Relaxed structures from a DFT study of the reaction GaCl3(g) → GaCl2* + Cl* (dissociative adsorption; GaCl2 goes to the In atom and Cl to the N atom) at two top atoms that face each other across a trough (bare In and bare N) on clean InN(10-10)

They can include metastable forms and reference structures, such as a clean host or a free molecule. Learned potentials proposed many of the starting structures, and made any amorphous part.

A slab (Cl3GaH16In48N48), relaxed in r2SCAN+rVV10 with the first 48 atoms held:
116
Lattice="14.1508 0 0 0 11.4112 0 0 0 25" pbc="T T F"
H 0 5.147 6
H 3.538 5.147 6
H 7.075 5.147 6
H 10.613 5.147 6
H 0 10.852 6
H 3.538 10.852 6
H 7.075 10.852 6
H 10.613 10.852 6
H 0 2.487 6.701
H 3.538 2.487 6.701
H 7.075 2.487 6.701
H 10.613 2.487 6.701
H 0 8.193 6.701
H 3.538 8.193 6.701
H 7.075 8.193 6.701
H 10.613 8.193 6.701
In 0 0 7.658
In 3.538 0 7.658
In 7.075 0 7.658
In 10.613 0 7.658
N 0 2.165 7.658
N 3.538 2.165 7.658
N 7.075 2.165 7.658
N 10.613 2.165 7.658
In 0 5.706 7.658
In 3.538 5.706 7.658
In 7.075 5.706 7.658
In 10.613 5.706 7.658
N 0 7.87 7.658
N 3.538 7.87 7.658
N 7.075 7.87 7.658
N 10.613 7.87 7.658
In 1.769 2.853 8.68
In 5.307 2.853 8.68
In 8.844 2.853 8.68
In 12.382 2.853 8.68
N 1.769 5.018 8.68
N 5.307 5.018 8.68
N 8.844 5.018 8.68
N 12.382 5.018 8.68
In 1.769 8.558 8.68
In 5.307 8.558 8.68
In 8.844 8.558 8.68
In 12.382 8.558 8.68
N 1.769 10.723 8.68
N 5.307 10.723 8.68
N 8.844 10.723 8.68
N 12.382 10.723 8.68
N 1.771 2.129 10.7
N 5.312 2.136 10.701
N 8.826 2.135 10.715
N 12.38 2.131 10.706
In 1.762 5.659 10.733
In 5.306 5.658 10.733
In 8.844 5.657 10.737
In 12.381 5.655 10.738
N 1.766 7.84 10.702
N 5.309 7.837 10.702
N 8.836 7.841 10.712
N 12.382 7.837 10.707
In 1.772 11.364 10.734
In 5.307 11.375 10.718
In 8.854 11.366 10.729
In 12.392 11.363 10.737
In 0.003 2.843 11.701
In 10.606 2.844 11.702
In 3.544 2.862 11.692
In 7.057 2.863 11.73
In 0.002 8.549 11.706
In 3.54 8.534 11.699
In 7.063 8.533 11.722
In 10.611 8.551 11.701
N 7.067 10.691 11.738
N 3.534 5.012 11.752
N 7.074 5.013 11.768
N 10.612 4.997 11.763
N 14.149 4.998 11.766
N 0.01 10.703 11.771
N 3.556 10.691 11.757
N 10.62 10.706 11.758
N 3.545 2.127 13.735
N 0 2.108 13.786
N 7.038 2.134 13.818
N 10.607 2.114 13.788
N 0.011 7.818 13.794
N 3.524 7.819 13.766
N 7.051 7.822 13.821
N 10.61 7.814 13.785
In 3.51 11.4 13.812
In 7.151 11.402 13.78
In 3.535 5.646 13.872
In 7.059 5.642 13.893
In 0.005 5.658 13.886
In 10.609 5.657 13.88
In 0.015 11.366 13.891
In 10.641 11.369 13.875
In 1.781 2.977 14.555
In 8.834 2.987 14.574
In 12.383 2.996 14.553
In 1.775 8.7 14.577
In 8.842 8.689 14.563
In 12.383 8.689 14.555
In 5.263 2.963 14.715
In 5.266 8.552 14.683
N 5.356 10.702 14.748
N 1.77 5 14.814
N 5.293 5.017 14.829
N 8.841 5.012 14.815
N 12.381 5.017 14.817
N 1.802 10.728 14.825
N 8.857 10.714 14.769
N 12.399 10.71 14.822
Ga 5.421 11.021 16.585
Cl 4.431 1.628 16.959
Cl 4.472 8.966 17.18
Cl 7.183 11.122 17.793

A slab (Cl3GaH16In48N48), relaxed in r2SCAN+rVV10 with the first 48 atoms held:
116
Lattice="14.1508 0 0 0 11.4112 0 0 0 25" pbc="T T F"
H 0 5.147 6
H 3.538 5.147 6
H 7.075 5.147 6
H 10.613 5.147 6
H 0 10.852 6
H 3.538 10.852 6
H 7.075 10.852 6
H 10.613 10.852 6
H 0 2.487 6.701
H 3.538 2.487 6.701
H 7.075 2.487 6.701
H 10.613 2.487 6.701
H 0 8.193 6.701
H 3.538 8.193 6.701
H 7.075 8.193 6.701
H 10.613 8.193 6.701
In 0 0 7.658
In 3.538 0 7.658
In 7.075 0 7.658
In 10.613 0 7.658
N 0 2.165 7.658
N 3.538 2.165 7.658
N 7.075 2.165 7.658
N 10.613 2.165 7.658
In 0 5.706 7.658
In 3.538 5.706 7.658
In 7.075 5.706 7.658
In 10.613 5.706 7.658
N 0 7.87 7.658
N 3.538 7.87 7.658
N 7.075 7.87 7.658
N 10.613 7.87 7.658
In 1.769 2.853 8.68
In 5.307 2.853 8.68
In 8.844 2.853 8.68
In 12.382 2.853 8.68
N 1.769 5.018 8.68
N 5.307 5.018 8.68
N 8.844 5.018 8.68
N 12.382 5.018 8.68
In 1.769 8.558 8.68
In 5.307 8.558 8.68
In 8.844 8.558 8.68
In 12.382 8.558 8.68
N 1.769 10.723 8.68
N 5.307 10.723 8.68
N 8.844 10.723 8.68
N 12.382 10.723 8.68
N 1.771 2.129 10.701
N 5.311 2.135 10.701
N 8.827 2.135 10.715
N 12.38 2.131 10.706
In 1.762 5.658 10.733
In 5.306 5.657 10.733
In 8.845 5.657 10.737
In 12.382 5.655 10.738
N 1.764 7.838 10.7
N 5.309 7.836 10.701
N 8.836 7.84 10.712
N 12.383 7.838 10.709
In 1.77 11.364 10.733
In 5.308 11.374 10.718
In 8.854 11.366 10.729
In 12.391 11.362 10.737
In 0.003 2.844 11.701
In 10.607 2.844 11.702
In 3.544 2.859 11.694
In 7.058 2.862 11.728
In 0.003 8.549 11.71
In 3.537 8.534 11.696
In 7.064 8.533 11.721
In 10.611 8.551 11.703
N 7.067 10.691 11.74
N 3.534 5.009 11.751
N 7.074 5.013 11.766
N 10.612 4.997 11.764
N 14.149 4.998 11.767
N 0.01 10.703 11.771
N 3.555 10.691 11.756
N 10.619 10.706 11.759
N 3.548 2.125 13.741
N -0.001 2.109 13.785
N 7.039 2.133 13.815
N 10.61 2.114 13.787
N 0.014 7.82 13.798
N 3.518 7.815 13.759
N 7.054 7.82 13.821
N 10.609 7.816 13.787
In 3.51 11.398 13.811
In 7.148 11.401 13.783
In 3.533 5.644 13.869
In 7.062 5.642 13.891
In 0.006 5.659 13.887
In 10.609 5.658 13.881
In 0.014 11.366 13.889
In 10.642 11.37 13.876
In 1.78 2.974 14.556
In 8.836 2.986 14.569
In 12.383 2.998 14.554
In 1.78 8.703 14.585
In 8.841 8.692 14.567
In 12.384 8.688 14.557
In 5.267 2.967 14.712
In 5.263 8.544 14.671
N 5.354 10.693 14.746
N 1.77 4.997 14.816
N 5.293 5.02 14.826
N 8.841 5.011 14.815
N 12.381 5.02 14.817
N 1.8 10.732 14.826
N 8.857 10.718 14.768
N 12.399 10.71 14.823
Ga 5.402 10.991 16.588
Cl 4.485 1.625 16.971
Cl 4.372 8.966 17.151
Cl 7.153 10.981 17.818
